Calculated properties

Within r2SCAN+SOC, a substitutional Bi impurity at the Ge site (Bi_Ge) in hexagonal Rh6LaGe3As [P-6m2] (1 in 9) is found to have a near-Fermi-level density of states (DOS, window half-width ≈ 0.4 eV) of 0.402 states/eV per atom. Within PBEsol, monoclinic Ag2Au3Ba3 [P21/m] is found to have a near-Fermi-level density of states (DOS, window half-width ≈ 0.4 eV) of 0.441 states/eV per atom. rhombohedral ZnRh3 [R-3m] was studied in LDA, where its near-Fermi-level density of states (DOS, window half-width ≈ 0.4 eV) equals 1.199 states/eV per atom. Within PBEsol, a substitutional Cu impurity at the Ag site (Cu_Ag) (next to 10 Ag and 2 Sn) in tetragonal SnAg8 [I4/mmm] (1 in 24) is found to have a near-Fermi-level density of states (DOS, window half-width ≈ 0.4 eV) of 0.273 states/eV per atom. A substitutional S impurity at the N site (S_N) in hexagonal GaInSc4N2 [P-6m2] (1 in 8) was studied in HSE06, where its near-Fermi-level density of states (DOS, window half-width ≈ 0.4 eV) equals 0.377 states/eV per atom. Within HISS, a neutral Mo-on-Nb antisite in NbW5Mo2 [I4/mmm] (32-atom cell) is found to have a near-Fermi-level density of states (DOS, window half-width ≈ 0.4 eV) of 0.298 states/eV per atom. La2Ru2CGe2 [C2/m] was studied in HSEsol, where its near-Fermi-level density of states (DOS, window half-width ≈ 0.4 eV) equals 0.341 states/eV per atom. Within GAM, a substitutional Sc impurity at the Ta site (Sc_Ta) in tetragonal GaMn2Ta [P4/mmm] (1 in 8) is found to have a near-Fermi-level density of states (DOS, window half-width ≈ 0.4 eV) of 0.824 states/eV per atom, a spin polarization ratio near the Fermi energy of 1.68 %, a cell spin magnetic moment of 31.39 μB and a largest atomic spin magnetic moment of 2.441 μB. Within r2SCAN+D3(BJ), rhombohedral BiPt2Se3 [R-3m] is found to have a near-Fermi-level density of states (DOS, window half-width ≈ 0.4 eV) of 0.428 states/eV per atom. A substitutional Cu impurity at the Ga site (Cu_Ga) in tetragonal Al2GaCo3 [P4/mmm] (1 in 4) was studied in r2SCAN+rVV10, where its near-Fermi-level density of states (DOS, window half-width ≈ 0.4 eV) equals 0.392 states/eV per atom. Within PBEsol, a substitutional Fe impurity at the Mn site (Fe_Mn) (next to 6 Te and 1 Ti) in rhombohedral CrTiMn2Te6 [R3] (1 in 8) is found to have a near-Fermi-level density of states (DOS, window half-width ≈ 0.4 eV) of 0.698 states/eV per atom, a spin polarization ratio near the Fermi energy of -0.59 %, a cell spin magnetic moment of 9.178 μB and a largest atomic spin magnetic moment of 3.348 μB. Within PBEsol, a substitutional Cl impurity at the F site (Cl_F) (next to 1 Co) in trigonal Co2BiF9 [P321] (1 in 27) (remark: not the ground state) is found to have a near-Fermi-level density of states (DOS, window half-width ≈ 0.4 eV) of 0.636 states/eV per atom, a spin polarization ratio near the Fermi energy of -61.45 %, a cell spin magnetic moment of 23.19 μB and a largest atomic spin magnetic moment of 3.009 μB. A neutral Mo vacancy (next to 2 S and 4 Se) in Mo3VS6Se2 [Cm] (24-atom cell) was studied in HSE06+D3(BJ) (remark: doubtful: the cell, or its vacuum, may be too small for this result), where its near-Fermi-level density of states (DOS, window half-width ≈ 0.4 eV) equals 0.256 states/eV per atom. A substitutional Li impurity at the Mo site (Li_Mo) in rhombohedral Al5Mo [R-3c] (1 in 8) was studied in PBEsol, where its near-Fermi-level density of states (DOS, window half-width ≈ 0.4 eV) equals 0.300 states/eV per atom. Within r2SCAN, a substitutional P impurity at the Te site (P_Te) (site 2 of 2) in monoclinic SnY3Te2 [C2/c] (1 in 12) is found to have a near-Fermi-level density of states (DOS, window half-width ≈ 0.4 eV) of 0.288 states/eV per atom. Within N12, the neutral H interstitial (H_i) in trigonal Ti2WC2Si [P3m1] (48-atom cell) is found to have a near-Fermi-level density of states (DOS, window half-width ≈ 0.4 eV) of 0.404 states/eV per atom.